Calculations on GaB₃P₄ in Amm2, No. 38 (ordered, space group Imm2) with PBE (remark: doubtful: it includes the strain energy of another functional's geometry) yield an energy relative to the P-43m order of 8.855 meV/atom.
With Stillinger-Weber (force field), we obtain for HgZn₃Te₄ in Amm2, No. 38 (ordered, space group Ima2) an energy relative to the P-43m order of 1.972 meV/atom.
With SevenNet-l3i5+D3(BJ) (machine-learned potential), we obtain for InAl₃N₄ in P-43m, No. 215 (ordered, space group P-42m) an energy relative to the P-43m order of 0.000 meV/atom.
With MACE-MPA-0 (machine-learned potential), we obtain for InAl₃P₄ in P-43m, No. 215 (ordered, space group P-42m) an energy relative to the P-43m order of 0.000 meV/atom.